First-principles data

formation of YCl3(H2O) and Y(OH)3(H2O) from HCl and Y(OH)2(OYCl2(H2O))(H2O) in aqueous solution, non-ionized species at 1 mol·L⁻¹ in pure water, solvent not modeled explicitly by PBE0-D3(BJ)/SMD//B3LYP-D4 (remark: checked against only a few measurements) => ΔG at 25 °C -19.0 kJ mol⁻¹